Computed values

Compound & Space group & Functional & Result \\
\hline
Ca₃Ir₂Si₃ & No. 62 & r2SCAN & density of states at the Fermi level 0.54 per eV per atom \\
Y3CuGa3 & C2/m & r2SCAN & occupation n_4p per Ga atom 2.5; gallium 4p band centre (filled states only, Fermi level at zero) -1.94 eV \\